Calculated properties

Mg$_{3}$GaN$_{3}$ (P2/m) by HSE06 => computed least direct gap 2.69 eV
TlOsO3 (R-3) by r2SCAN => largest atomic moment 1.15 μB, magnetisation 0.00 T, lead of parallel spins over the best other order -291 meV per magnetic atom